Calculated properties

Crystal  Symmetry  System  Theory  Remark  γ_surf [J/m2]
ZrSiC2  P3m1  (11-20) surface, 8.2 Å film  DFT-r2SCAN  doubtful: it includes the strain energy of another functional's geometry  1.3
beta-Sn3N4  P63/m  (0001) surface, 5.2 Å film  DFT-PBE  doubtful: it includes the strain energy of another functional's geometry  1.5
Be₃HgS₂Se₂ (11-20)  R3m  3.6 Å film  DFT-PBEsol  -  0.2
TiIrSi2  Pmc21  (010) surface, 14.0 Å film  PET-OMAD-S (machine-learned potential)  -  1.6
MoRe (10-10)  R-3m  6.4 Å film  DFT-PBEsol  doubtful: it includes the strain energy of another functional's geometry  3.5
Al₂InGaO₆ (10-10)  P-3m1  8.2 Å film  DFT (LDA)  -  1.3
Heusler LuCu₂In (110)  -  7.0 Å film  DFT-PBE  -  1.2
Pb₃Se₂Te (010)  C2/c  6.6 Å film  PET-OMAD-S (machine-learned potential)  -  0.5
zincblende boron phosphide (110)  F-43m  11.2 Å film  r²SCAN+D3(BJ)  doubtful: it includes the strain energy of another functional's geometry  2.4
hcp lithium metal (0001)  P6₃/mmc  5.0 Å film  revPBE  doubtful: it includes the strain energy of another functional's geometry  0.5
GaAl4As3Sb2  R3m  (11-20) surface, 6.3 Å film  DFT-PBE  -  0.6
L10 MnGa  P4/mmm  (110) surface, 5.6 Å film  SevenNet-0 (machine-learned potential)  -  1.3
RuIrSi₄ (11-20)  R-3m  8.0 Å film  DFT-PBE  -  1.2
SnGe₂SSe₂ (11-20)  P3m1  5.9 Å film  DFT-PBEsol  -  0.4
Hg₂ZnTe₃ (010)  Imm2  6.9 Å film  PET-OMat-S (machine-learned potential)  -  0.1
MoFe (010)  Cmme  4.2 Å film  EAM (force field)  -  1.8
inverse Heusler Mn2RuSi  F-43m  (110) surface, 4.1 Å film  PET-OMat-S (machine-learned potential)  -  2.2
C16 Zr2Ni  I4/mcm  (101) surface, 4.0 Å film  DFT (LDA)  doubtful: it includes the strain energy of another functional's geometry  2.0
Al₃PAs₂ (11-20)  P3m1  8.0 Å film  SCAN  doubtful: it includes the strain energy of another functional's geometry  0.9
Mo2As2O  R-3m  (0001) surface, 6.3 Å film  PET-OMat-S (machine-learned potential)  -  0.5
ordered PbS₀.₅Se₀.₅ (110)  P4/mmm  6.0 Å film  DFT-PBEsol  -  0.2
CuPt-ordered In₀.₅Al₀.₅P (11-20)  -  10.0 Å film  DFT-PBE  doubtful: it includes the strain energy of another functional's geometry  0.7
Pb₃C₂Ge (11-20)  P3m1  6.0 Å film  PBE+D3  doubtful: it includes the strain energy of another functional's geometry  -0.1
CsCl-type VMn (110)  -  4.1 Å film  WC  doubtful: it includes the strain energy of another functional's geometry  3.2